FeO₆Sr₂Te (space group P1̄)
functional: r2SCAN+U
me* (12° from [100]): 0.40 m_e
effective electron mass at 22° to the [011̄] direction: 0.45 m_e
electron effective mass at 17° from c*: 0.47 m_e

C7H14ClN10O6Pr (space group P-1)
functional: r2SCAN+rVV10
effective electron mass at 5° to the [101̄] direction: 7.5 m_e
effective electron mass at 12° to the [110] direction: 32 m_e